Q: What does DFT (r2SCAN) give for hexagonal Zr4C3Sb (space group P63/mmc)?
A: The optical reflectivity R at 450 nm is 42 %, the optical reflectivity R at 550 nm is 46 %, the optical reflectivity R at 633 nm is 54 % and the optical reflectivity R at 650 nm is 55 %.